Simulation summary

The (O_P + O_P) complex in zinc-blende indium phosphide (charge +1, spin 1/2, about Cs symmetry, nucleus: P with 4 In at 2.56 to 2.63 Å, 4.46 Å from the atom with the most spin, mean of 2 alike) was studied in PBEsol on HSE06 geometries (remark: this charge is never the stable one; the isotropic part lacks core polarization; in a test radical the isotropic part was over 25% off the all-electron value), where its isotropic ³¹P hyperfine coupling constant equals 34.9 MHz and its dipolar ³¹P hyperfine coupling T (A∥ = A_iso + 2T) equals 5.48 MHz.